amorphous SiO2 with 4.1 OH per nm², reaction O-[C3H9Si]* + HfCp(OMe)3 → O-Hf(C5H5)(OMe)2* + [C3H9Si]OMe (HfCp(OMe)3 = (cyclopentadienyl)trimethoxohafnium) at a full inhibitor layer of (dimethylamino)trimethylsilane (bound by SiMe3(NMe2) + H* → SiC3H9* + C2H7N; 2.8 per nm²), 1.45 nm² cell | r2SCAN+rVV10 (remark: not checked against measurements; one patch of a glass that a learned potential made; the slab has a lower form) | apparent barrier (transition state vs. separated reactants): 0.75 eV | energy barrier with respect to the adsorbed state: 1.49 eV | ΔE, separated reactants → adsorbed products: -0.31 eV | reaction energy between isolated reactants and isolated products: -0.04 eV